Calculated properties

Compound	Space group	System	Functional	Remark	Result
HfSnSSe3	Pm	-	rVV10	-	atomic volume 26.2 Å³/atom
La2Pt4CuSi3	No. 21	neutral Si vacancy (5-fold site), 40-atom cell	PBEsol	-	DOS within ~0.4 eV of EF 0.537 states/eV per atom
Zn2AlIn2MnS8	C2/m	-	HSE06	-	largest single-site spin moment (m_max) 4.123 Bohr magnetons
Zn2In2S5	-	neutral In vacancy (4-fold site) in a sheet, 36-atom cell, from the pure elements	PBEsol	-	energy of formation 1.76 eV
IrInO4	No. 13	-	r2SCAN	-	DOS within ~0.4 eV of EF 0.692 states/eV per atom
MnIrPt2	P4/mmm	neutral Mn-on-Pt antisite, 32-atom cell	HSE06	-	DOS within ~0.4 eV of EF 0.534 states/eV per atom; spin polarisation near the Fermi level 6.33 %; net magnetic moment of the simulation cell (spin only) 2.918 Bohr magnetons; largest single-site spin moment (m_max) 4.308 Bohr magnetons
HgZn2S3	No. 160	-	HSE06	-	enthalpy of formation -0.70 eV/atom
B2 IrAl	Pm-3m	Pd substituting for Ir, 1 in 16	rev-vdW-DF2	-	substitution energy E_sub 0.49 eV
Cs2TlVSe4	No. 121	-	PBEsol+DMFT	-	largest lasting magnetic moment of any d shell in the paramagnetic regime 0.000 Bohr magnetons; largest instantaneous d-shell magnetic moment 1.735 Bohr magnetons
Sr2MgIn3Al4	No. 115	Sn-on-Al substitution (site 1 of 3), 1 in 16	TM	-	DOS within ~0.4 eV of EF 0.291 states/eV per atom
Mn3FeNi12	Cmmm	neutral Ni vacancy (site 3 of 5), 32-atom cell	HSE06	-	DOS within ~0.4 eV of EF 0.233 states/eV per atom; spin polarisation near the Fermi level -16.39 %; net magnetic moment of the simulation cell (spin only) 47.08 Bohr magnetons; largest single-site spin moment (m_max) 3.982 Bohr magnetons
Pt4Pd5Ge4	No. 2	neutral Ge vacancy, 26-atom cell, from the pure elements	HSE06	doubtful: it includes the strain energy of another functional's geometry	energy of formation 2.40 eV
TaCuGe (001) surface	No. 62	11.1 Å film	PBEsol	-	DOS within ~0.2 eV of EF 0.496 states/eV per atom
LiScPdGe (110) surface	No. 216	4.4 Å film	HSEsol	doubtful: it includes the strain energy of another functional's geometry	surface energy σ 1.31 J/m2
LaPt2ZnSi	P4/nmm	Al substituting for Zn, 12.5% Al	r2SCAN	-	unit-cell parameter a 4.262 Å; c lattice constant 10.37 Å; mean dopant-site bond length (CN = 4) 2.572 Å; relative variation of the volume per atom 0.030 %
platinum disulphide	-	2D slab	PBEsol+U	-	electron affinity (EA) 4.57 eV
monoclinic sodium hexafluorovanadate(III)	-	-	HSE06	-	theoretical energy separation between the highest filled and lowest empty states 3.714 eV; largest single-site spin moment (m_max) 1.865 Bohr magnetons
Zr2PtSi2Ge	-	(100)-oriented slab, about 8 Å thick (on the ordered crystal's own axes), with Ta for the outermost Ge	PBEsol	-	mean nearest-neighbour (NN) spacing 2.543 Å; vertical distance between the top and bottom atoms 6.456 Å; first-neighbor distance from a substitutional site to the film's host atoms 2.513 Å
In4GaAl2N7	No. 8	Pb-on-In substitution (site 1 of 4), 1 in 8	r2SCAN	-	substitution energy E_sub 2.45 eV
NbV2Ga2	C2/m	neutral V vacancy, 30-atom cell, from the pure elements	r2SCAN	-	energy of formation 2.46 eV
CdCu2O3	No. 59	-	PBEsol	-	DOS within ~0.4 eV of EF 0.294 states/eV per atom
Y2NiP	Amm2	(110) surface, 8.3 Å film	r2SCAN	-	surface energy σ 1.17 J/m2
Na2CuCaYS4	No. 111	-	PBEsol	doubtful: the cell and its end members may not have kept one structure	mixing energy relative to Na3CaYS4 and Cu3CaYS4 in the P-43m structure -29.84 meV atom⁻¹
wolframite-type indium orthovanadate	-	Hf-on-In substitution, 1 in 4	TM	-	net magnetic moment of the simulation cell (spin only) 1 Bohr magnetons; largest single-site spin moment (m_max) 0.707 Bohr magnetons
CoPtNi5	R3m	-	EAM (force field)	-	frequency of the lowest Γ-point optical mode (negative values denote imaginary frequencies) 47.11 cm-1
Sc9Ga3O2	No. 164	Al-on-Ga substitution (site 2 of 2), 1 in 6	HSE06	-	DOS within ~0.4 eV of EF 0.710 states/eV per atom
potassium hexafluoroiridate(V)	No. 166	(11-20)-oriented surface, 11.4 Å film	r2SCAN	-	IP 7.37 eV
Ti3W3Al2	No. 155	-	HSE06	-	theoretical Eg 0.00 eV
Ru2CoAg	No. 156	-	r2SCAN	-	atomic volume 13.9 Å³/atom
InAu3Sb	No. 59	-	r2SCAN	-	D_calc 12.82 g cm⁻³; mean nearest-neighbour (NN) spacing 2.808 Å; unit-cell parameter a 3.930 Å; lattice parameter b 5.638 Å; c lattice constant 9.676 Å; average bond length from Sb to its 8 closest atoms 2.973 Å
tetradymite-type Sb2SeTe2	No. 166	In-on-Sb substitution, 1 in 14	HSE06+D3(BJ)	doubtful: it includes the strain energy of another functional's geometry	substitution energy E_sub -0.66 eV
VPd12	No. 204	-	PBEsol	-	B0 190 GPa